First-principles data

ωB97M-V//ωB97X-D3(BJ) run on gas-phase dissociative ionization e⁻ + SnH2Ph → SnH2⁺ (as loosely held pieces) + Ph + 2 e⁻ (remark: not checked against measurements) finished: 0 K thermochemical limit for the reaction = 9.88 eV